Within DFT (PBE), a 2D sheet of BiSbSeTe₂ (remark: doubtful) is found to have a conduction band minimum below the vacuum level of 4.53 eV.
A (001) slab of HfOS in No. 198 (film 8.4 angstroms in thickness) was studied in DFT-LDA, where its conduction band minimum below the vacuum level equals 3.18 eV.